Simulation summary

dissociation of adsorbed SiHCl3 into adsorbed SiHCl2 and Cl on Ir(111)
functional: RPBE//rev-vdW-DF2
remark: not checked against measurements
ΔEr (each adsorbed species calculated separately): -0.84 eV

tetragonal SrTiO3, Al replacing Ti (AlTi), charge +1, spin 1, about C1 symmetry, nucleus: O with 2 Ti at 1.96 Å and 2 Sr at 2.62 to 2.71 Å, 2.71 Å from the atom with the most spin, mean of 2 alike
functional: DFT-HSE06
remark: some of the distortion may be the host's own
p-orbital spin population in the atom's PAW sphere: 0.054 electrons

C2H2 on a NiSi(010) surface terminated by both Ni and Si atoms (indexed with b < a < c)
functional: rev-vdW-DF2
adsorption-induced change in zero-point energy: 0.11 eV
net charge of the adsorbed species by Bader analysis: -1.42 e
ΔΦ_ads at an area of 1.16 nm² per adsorbate: -0.30 eV
ω_max of the adsorbate (harmonic): 3028 1/cm

HfO2 in Pca21, orthorhombic, interstitial O (O_i), charge +1, spin 1/2, about C1 symmetry
functional: PBEsol on HSE06 geometries
remark: this charge is never the stable one; the electron may be partly the host's own
integrated spin density summed over all Hf sites: 0.00 electrons
integrated spin density summed over all O sites: 1.00 electrons

the gas-phase reaction Ga(nPr)Cl2 → GaHCl2 + propene
functional: transition-state theory on ωB97M-V//PBE0-D3(BJ)
remark: not checked against measurements
log10 of the high-pressure-limit unimolecular rate constant k∞ in s⁻¹ at 200 °C: -7.4
log10 of the high-pressure-limit unimolecular rate constant k∞ in s⁻¹ at 300 °C: -3.8
log10 of the high-pressure-limit unimolecular rate constant k∞ in s⁻¹ at 400 °C: -1.3

nitrided SiO2 film on the polar 4H-SiC surfaces, C atom (bonded to 1 H at 1.09 Å and 3 Si at 1.98 to 2.01 Å; 4.8 Å from the defect's centre; 0.5 Å into the amorphous SiO2 from the interface at the Si face (0001) of 4H-SiC) at interstitial H (charge -1; 5.3 Å into the amorphous SiO2 from the interface at the Si face (0001) of 4H-SiC) in a stack
functional: HSE06 ΔSCF
remark: atoms' shifts narrowly missed their lab check; one small model of the interface; atoms move off their sites
ΔBE (C 1s, same atom, with defect minus without): -0.27 eV

Σ55 (9-52)[11-2] symmetric tilt grain boundary in fcc Cu
functional: PBEsol + Landauer transport
remark: the same calculation in r2SCAN missed its lab check
RA: 0.109 fΩ m²
electron reflection coefficient R (mean): 11.2 %
G/A (Landauer): 1.023 ×10¹⁵ S/m²

W_6 on clean Ti-terminated TiN(111), lowest form found, unreacted with the surface
functional: RPBE
remark: the same calculation in r2SCAN+rVV10 missed its lab check; a larger cell may hold a lower, longer shape; the program warned about an electronic state; the slab's magnetism may be an artefact
binding energy per atom relative to isolated adatoms (positive = bound): 1.30 eV
energy cost of splitting off one atom as an isolated adatom: 1.76 eV